DFT results

- CdCsMgRbSb2 (Pm, monoclinic), (2+2) SL: r2SCAN electron effective mass 0.24 m_0
- Sc3InSe3S3 (R3), 1 + 1 superlattice: MGGAC electron effective mass 0.82 m_0
- chalcopyrite As2MgSi (I-42d, tetragonal): HSE06 electron effective mass 0.33 m_0
- Ga2S2Se2Zn (Cmm2, orthorhombic), (1+1) SL: r2SCAN electron effective mass 0.20 m_0
- ZnCdTi2O6 (R3), 1 + 1 superlattice: r2SCAN (remark: doubtful) electron effective mass 2.37 m_0
- delafossite AgAlO2 (R-3m): PBEsol electron effective mass 0.50 m_0
- Al2AsPRb2 (P2/m, monoclinic), (1+1) SL: PBEsol electron effective mass 0.39 m_0
- GeNa4O6Si (Cm, monoclinic), (1+1) SL: r2SCAN electron effective mass 0.46 m_0
- AsGdO4 (I41/amd, tetragonal): HSE06 electron effective mass 0.44 m_0
- CsKCAs2 (Cm), 1 + 1 superlattice: r²SCAN+D3(BJ) (remark: doubtful) electron effective mass 0.91 m_0
- AgAuAl2S4 (P3m1), 2 + 2 superlattice: PBEsol electron effective mass 0.43 m_0
- PbO (Pmn21): rev-vdW-DF2 (remark: doubtful) electron effective mass 0.29 m_0
- scheelite-type CaO4Se: SG4 electron effective mass 0.54 m_0
- CaP2Pb (I-42d, tetragonal): rSCAN (remark: doubtful) electron effective mass 0.65 m_0
- Al2LaO6Y (P4/mmm, tetragonal), (1+1) SL: LDA electron effective mass 0.48 m_0
- CsSnI3 (R3m): optB86b-vdW (remark: doubtful: the k-mesh, or the interpolation on it, may be too coarse) electron effective mass 0.30 m_0
- ordered Si0.5Ge0.5O2 (P2221, orthorhombic), (4+4) SL: LAK electron effective mass 0.68 m_0
- BiO4Sb (I41/a, tetragonal): LDA electron effective mass 0.72 m_0
- Ir2SSeSn2 (Pc, monoclinic), (2+2) SL: AM05 electron effective mass 2.05 m_0
- AlCu2GaO4 (P-3m1, trigonal), (1+1) SL: r2SCAN electron effective mass 0.57 m_0
- GeNa2O3 (Cmc21, orthorhombic): PBEsol+D3 electron effective mass 0.42 m_0
- Rb2ZrBr6 (Fm-3m): LDA (remark: doubtful) electron effective mass 0.90 m_0
- Al2PtRh2Ti2 (R3m, rhombohedral), (1+1) SL: HSE06 (remark: doubtful) electron effective mass 0.90 m_0
- AgH4Li3S4 (P2, monoclinic): LMBJ electron effective mass 0.64 m_0
- Zn4SSeTe2 (I-4): r2SCAN electron effective mass 0.13 m_0
- CdHgS2 (R3m): LDA (remark: doubtful: the gap is so narrow that the bands may be inverted) electron effective mass 0.03 m_0
- MgCdAt4 (I-4), 1 + 1 superlattice: r2SCAN electron effective mass 0.25 m_0
- Br3Cl3GeLiNaPb (R3, rhombohedral), (1+1) SL: rSCAN electron effective mass 0.93 m_0
- Li2NbO4Ta (P-3m1, trigonal), (2+2) SL: PBEsol electron effective mass 2.30 m_0
- BrClNP (Cm, monoclinic), (2+2) SL: r²SCAN+D3(BJ) electron effective mass 2.06 m_0
- AlCu2InS2SeTe (P1, triclinic), (3+3) SL: r2SCAN electron effective mass 0.15 m_0
- ScAlO3 (Pm-3m): MS2 electron effective mass 0.62 m_0